DFT results

According to DFT-r2SCAN, K2NiF4-type CoSr₂O₄ (remark: the magnetic order is undecided) has a magnetic moment of 0.29 μB/atom.